Simulation summary

DFT (r2SCAN) predicts that BiKO₁₂Sr₂Ti₄ [Pmm2, No. 25] has a volumetric mass density of 5.44 g/cm^3, an energy relative to competing phases of 14 meV per atom and an E_coh per atom of 6.03 eV per atom.

DFT (r2SCAN) predicts that ReTiW₂ [Pmma, No. 51] has a volumetric mass density of 16.13 g/cm^3, an energy relative to competing phases of 26 meV per atom, an E_coh per atom of 7.29 eV per atom and a DOS at E_F of 0.41 per eV per atom.

DFT (r2SCAN) gives F₄O₂Rb₂W [P-1, No. 2] a volumetric mass density of 5.09 g/cm^3, an energy relative to competing phases of -69 meV per atom and an E_coh per atom of 4.97 eV per atom.

In experiments on TaAl3 (I4/mmm), the density is 7.02 g/cm³ (298 K) and the cohesive energy is 4.79 eV per atom (DO22, derived from heat of formation). DFT (r2SCAN) predicts that D022 TaAl3 [I4/mmm] has a volumetric mass density of 6.95 g/cm^3, an energy relative to competing phases of -119 meV per atom, an E_coh per atom of 5.05 eV per atom and a DOS at E_F of 0.16 per eV per atom.